First-principles data

Crystal & System & Functional & Remark & Result \\
\hline
a shorted capacitor of polar (Pca21) Hf0.5Zr0.5O2 (001) between Mo(110) electrodes & 8 cation planes thick, ordered alloy, bcc Mo strained to fit the film, single domain, polarization counted from cubic fluorite, with Si in place of all the outermost cations at its top interface, polarized away from the top interface & TASK on r2SCAN+rVV10 geometries & not checked against measurements & out-of-plane electric field E$_z$ inside the film (negative if antiparallel to P) -1.2 MV/cm \\
shorted metal-ferroelectric-metal structure of Pca2_1 Hf$_{0.5}$Zr$_{0.5}$O$_2$(001) with W(110) as top and bottom electrodes & 8 cation planes thick, ordered alloy, bcc W strained to fit the film, abrupt single-domain model, polarization counted from cubic fluorite, with Ta in place of the metal of the electrode's first plane at its top interface, polarized away from the top interface & r2SCAN+rVV10 & not checked against measurements & out-of-plane electric field E$_z$ inside the film (negative if antiparallel to P) 3.8 MV/cm \\
tetragonal BaTiO$_3$(001) thin film (space group P4mm) with vanadium (001) top and bottom electrodes shorted together & 17 cation planes thick, ending in BaO, bcc V strained to fit the film, started as one domain, polarity named as it started & RPBE on r2SCAN+rVV10 geometries & not checked against measurements; the electrode is strained by up to 5.9%; the film split into two opposed domains, so its polarization and field are only means; carriers spilled into the film in r2SCAN+rVV10, so barriers and fields reflect a pinned band edge, not the interface; rough, as the potential in the film isn't linear & out-of-plane electric field E$_z$ inside the film (negative if antiparallel to P) -0.1 MV/cm \\
short-circuited TiN(001)/KNbO$_3$(001)/TiN(001) heterostructure with KNbO$_3$ in the tetragonal P4mm phase & 16 cation planes thick, ending in NbO2 below and KO above, rock-salt TiN strained to fit the film, started as one domain, polarized away from the top interface & PBEsol on r2SCAN+rVV10 geometries & not checked against measurements; the electrode is strained by up to 6.0%; sensitive to the k-mesh; carriers spilled into the film in r2SCAN+rVV10, so barriers and fields reflect a pinned band edge, not the interface & out-of-plane electric field E$_z$ inside the film (negative if antiparallel to P) 0.3 MV/cm \\
shorted capacitor of wurtzite Al0.67Sc0.33N (0001) on Pt(111) and under Zr-ended ZrN(111) & 8 cation planes thick, ordered alloy with zigzag chains of the rarer cation, fcc Pt and rock-salt ZrN strained to fit the film, abrupt single-domain model, polarized away from the top interface & TASK on r2SCAN+rVV10 geometries & not checked against measurements & out-of-plane electric field E$_z$ inside the film (negative if antiparallel to P) 8.4 MV/cm \\
a shorted capacitor of polar (Pca21) Hf0.5Zr0.5O2 (111) between Ir(111) electrodes & 6 cation planes thick, ordered alloy, fcc Ir strained to fit the film, abrupt single-domain model, polarization counted from cubic fluorite, with 1 O added for each outermost cation at its top interface, polarized away from the top interface & PBEsol on r2SCAN+rVV10 geometries & not checked against measurements & out-of-plane electric field E$_z$ inside the film (negative if antiparallel to P) -5.4 MV/cm \\
TaN(111)/t-ZrO$_2$(100)/TaN(111) capacitor (P42/nmc film, Ta-terminated electrodes) under short-circuit boundary conditions & 8 cation planes thick, clamped to the polar phase's lattice, pseudocubic indices, fourfold axis in the plane along the polar phase's long axis, rock-salt TaN strained to fit the film, abrupt single-domain model & TASK on r2SCAN+rVV10 geometries & not checked against measurements; an electrode reconstructed & absolute value of the out-of-plane field E$_z$ in the film 1.4 MV/cm \\
shorted capacitor of polar (Pca21) Hf0.5Zr0.5O2 (001) on Ti-ended TiN(111) and under Au(111) & 8 cation planes thick, ordered alloy, rock-salt TiN and fcc Au strained to fit the film, abrupt single-domain model, polarization counted from cubic fluorite, polarized away from the top interface & r2SCAN+rVV10 & not checked against measurements; the film became distorted at an interface & out-of-plane electric field E$_z$ inside the film (negative if antiparallel to P) -10.9 MV/cm \\
a shorted capacitor of polar (Pca21) Hf0.5Zr0.5O2 (001) between O-ended RuO2(100) electrodes & 8 cation planes thick, ordered alloy, rutile RuO2 strained to fit the film, abrupt single-domain model, polarization counted from cubic fluorite, with 1 O added for each outermost cation at its top interface, polarized toward the top interface & TASK on r2SCAN+rVV10 geometries & not checked against measurements; carriers spilled into the film in r2SCAN+rVV10, so barriers and fields reflect a pinned band edge, not the interface & out-of-plane electric field E$_z$ inside the film (negative if antiparallel to P) 9.3 MV/cm \\
shorted metal-ferroelectric-metal structure of Pca2_1 ZrO$_2$(111) with Ru(0001) as top and bottom electrodes & 6 cation planes thick, hcp Ru strained to fit the film, abrupt single-domain model, polarization counted from cubic fluorite, with 1/2 O added for each outermost cation at its top interface, polarized away from the top interface & r2SCAN+rVV10 & not checked against measurements & out-of-plane electric field E$_z$ inside the film (negative if antiparallel to P) -1.5 MV/cm \\
a shorted capacitor of wurtzite Al0.67Sc0.33N (0001) between Pt(111) electrodes & 8 cation planes thick, ordered alloy with zigzag chains of the rarer cation, fcc Pt strained to fit the film, abrupt single-domain model, with Ti in place of the metal of the electrode's first plane at its top interface, polarized away from the top interface & LDA on r2SCAN+rVV10 geometries & not checked against measurements; an electrode reconstructed & out-of-plane electric field E$_z$ inside the film (negative if antiparallel to P) 8.5 MV/cm \\
wurtzite Al$_{0.67}$Sc$_{0.33}$N(0001) thin-film capacitor with its top and bottom Mo(110) electrodes shorted together & 8 cation planes thick, ordered alloy with zigzag chains of the rarer cation, bcc Mo strained to fit the film, single domain, with 1/3 F added for each outermost cation at its top interface, polarized away from the top interface & PBEsol on r2SCAN+rVV10 geometries & not checked against measurements; an interface reacted & out-of-plane electric field E$_z$ inside the film (negative if antiparallel to P) 1.6 MV/cm \\